First-principles data

Task: estimate the CCSD(T)//PBE0-D3(BJ) result for the gas-phase reaction SiBr(NMe2)3 → SiBr(NMe2)2 + NMe2 (remark: not checked against measurements).
Answer: bond dissociation enthalpy at 298 K 409.3 kJ/mol

Task: estimate the ωB97M(2)//PBE0-D3(BJ) result for the gas-phase reaction Cu(OiPr) → Cu + OiPr (remark: not checked against measurements).
Answer: bond dissociation enthalpy at 298 K 270.1 kJ/mol

Task: estimate the ωB97M-V//PBE0-D3(BJ) result for the gas-phase reaction ScCp2Me → ScCp2 + Me (remark: not checked against measurements).
Answer: bond dissociation enthalpy at 298 K 256.7 kJ/mol, Gibbs energy of reaction at 298 K and 1 bar 208 kJ/mol, Gibbs energy of reaction at 500 K and 1 bar 176 kJ/mol and Gibbs energy of reaction at 700 K and 1 bar 144 kJ/mol

Q: What does r2SCAN-D4//PBE0-D3(BJ) give for the gas-phase reaction InMe2(OH) → InMe2 + OH (remark: not checked against measurements)?
A: The bond dissociation enthalpy at 298 K is 377.4 kJ/mol.

Q: What does CCSD(T)//PBE0-D3(BJ) give for the gas-phase reaction WF6(NH2Me) → WF6 + MeNH2?
A: The bond dissociation enthalpy at 298 K is 58.1 kJ/mol.

Q: What does ωB97M(2)//PBE0-D3(BJ) give for the gas-phase reaction TaHF4 → TaF4 + H (remark: not checked against measurements)?
A: The bond dissociation enthalpy at 298 K is 288.3 kJ/mol.

Q: What does ωB97M-V//PBE0-D3(BJ) give for the gas-phase reaction ReMe(CO)5 → Re(CO)5 + Me?
A: The bond dissociation enthalpy at 298 K is 239.7 kJ/mol, the Gibbs energy of reaction at 298 K and 1 bar is 194 kJ/mol, the Gibbs energy of reaction at 500 K and 1 bar is 160 kJ/mol and the Gibbs energy of reaction at 700 K and 1 bar is 127 kJ/mol.

Q: What does r2SCAN-D4//PBE0-D3(BJ) give for the gas-phase reaction Ru(C6H6)(dmbd) → Ru(dmbd) + C6H6 (dmbd: 2,3-dimethylbutadiene) (remark: not checked against measurements)?
A: The bond dissociation enthalpy at 298 K is 303.3 kJ/mol.